Calculated properties

Calculations on Al3PAs2 in Imm2 with r2SCAN0 yield a calculated energy gap of 3.0 eV.
Calculations on GeTe in Ibam, no. 72 with LDA (remark: doubtful: it includes the strain energy of another functional's geometry) yield an energy relative to the rock-salt phase of 165.7 meV atom⁻¹.
Calculations on PtNi3Ge4 in Pm (+2.25% biaxial strain in the (100) plane, other dimensions held) with optB86b-vdW yield a density of states within about 0.2 eV of the Fermi energy of 0.358 states/eV per atom.
With PBE, we obtain for MgBiSbSe₄ in C2/m, no. 12 (+1% strain applied along the [100] axis) a longest Se bond length in the first coordination shell of 3.173 Å and an average strain perpendicular to the loading direction of -0.275 %.